Within r²SCAN, SrAuZn2Ge in I4mm (on the lattice of CaAuZn2Ge) is found to have a density of electronic states g(E) within roughly 0.2 eV on either side of the Fermi level of 0.277 states/eV per atom, an intraband plasma frequency ω$_p$ (isotropic average) of 5.548 eV, a ħω_p,ab of 4.996 eV, an unscreened plasma frequency along c of 6.515 eV, a direction-averaged ρλ of 15.01 10⁻¹⁶ Ω m² and a basal-plane ρλ of 16.67 10⁻¹⁶ Ω m². Ga$_2$AlPSb$_2$ in I$\bar{4}$m2 was studied in OFR2, where its computed minimum vertical band gap equals 0.761 eV.